Mo(H2O)6³⁺ (aq), quartet state, octahedral geometry; B3LYP-D4/C-PCM with 12 explicit outer waters; average Mo–OH₂ bond length 2.144 Å; mean number of hydrogen bonds accepted from the solute by outer-shell water molecules 12; average hydrogen-bond number ⟨NHB⟩ (donor: outer waters, acceptor: solute) 3